DFT results

According to PBEsol + Landauer transport, P at the Σ5 (310)[001] symmetric tilt grain boundary in fcc Cu (substitutional at Cu site, 1.24 solute atoms/nm²) (remark: the same calculation in r2SCAN missed its lab check on pure metals' clean boundaries; may not be converged) has a specific resistance added to the clean boundary's of 0.091 fΩ m², a specific resistance of 0.242 fΩ m², a mean electron reflection probability of 21.8 % and a Landauer conductance per area of 0.8986 ×10¹⁵ S/m².

According to rev-vdW-DF2, AlI2/RhAl(110) with mixed Al/Rh termination (remark: a pose with a barely broken bond is lower; some starts fell apart, so it may be short-lived) has a shortest bond from adsorbate Al to surface Rh of 2.34 Å, a shortest bond from adsorbate Al to surface Al of 3.06 Å, a shortest bond from adsorbate I to surface Rh of 2.76 Å and a longest Al-I bond length within the adsorbate of 2.83 Å.

According to transition-state theory on HSE06-D3(BJ)//r2SCAN+rVV10, MoCl5 adsorbed on a full inhibitor layer of benzenethiol (bound by PhSH + NH2* → C6H5S* + NH3; 3.4 per nm²), less one molecule per cell, on NH2/NH-terminated amorphous Si3N4 (4.3 NH2/nm², 4.3 NH/nm²) (slab cell with a surface area of 1.16 nm²) (remark: not checked against measurements; one patch of a glass that a learned potential made; the slab has a lower form; with estimated vibrations) has a Arrhenius activation energy of molecular desorption (400 °C) of 1.40 eV, a log10 of the rate constant of molecular desorption in s⁻¹ (250 °C) of 5.5, a log10 of the rate constant of molecular desorption in s⁻¹ (400 °C) of 8.6 and a log10 of the rate constant of molecular desorption in s⁻¹ (550 °C) of 10.5.

At the r2SCAN level, [1-210]-tilt (30-31) symmetric grain boundary in hexagonal close-packed osmium shows a radius of the largest interstitial hole, to the nearest nucleus of 2.16 Å.